crystal, space group, method, remark, result
ordered SnGe₀.₅Si₁.₅N₄, Cc, DFT (r2SCAN), -, static dielectric constant κ 10.0
CoAu₃Al₆, P3m1, BEEF-vdW, doubtful: it includes the strain energy of another functional's geometry, E_f -0.31 eV atom⁻¹